DFT results

We ran scalar-relativistic MP2 on the Mn–Ag pair (neutral atoms, isolated) (lowest-energy state found, zero impact parameter, as a function of c.m. collision energy) (remark: not checked against measurements) and found that its closest-approach distance at 1000 eV is 0.604 angstrom and its closest-approach distance at 3000 eV is 0.4258 angstrom.
When the Ca–Ge pair (neutral atoms, isolated) (lowest-energy state found, zero impact parameter, as a function of c.m. collision energy) is calculated with scalar-relativistic r2SCAN (remark: not checked against measurements), the closest-approach distance at 1000 eV is 0.525 angstrom and the closest-approach distance at 3000 eV is 0.3574 angstrom.
We ran scalar-relativistic CCSD(T) on the Ga–Ba pair (neutral atoms, isolated) (lowest-energy state found, zero impact parameter, as a function of c.m. collision energy) (remark: not checked against measurements) and found that its closest-approach distance at 1 eV is 2.384 angstrom, its closest-approach distance at 3 eV is 2.143 angstrom, its closest-approach distance at 10 eV is 1.802 angstrom, its closest-approach distance at 30 eV is 1.490 angstrom, its closest-approach distance at 100 eV is 1.162 angstrom and its closest-approach distance at 300 eV is 0.902 angstrom.
When the I–Re pair (neutral atoms, isolated) (lowest-energy state found, zero impact parameter, as a function of c.m. collision energy) is calculated with scalar-relativistic PBE0 (remark: not checked against measurements), the closest-approach distance at 300 eV is 1.012 angstrom, the closest-approach distance at 1000 eV is 0.756 angstrom and the closest-approach distance at 3000 eV is 0.557 angstrom.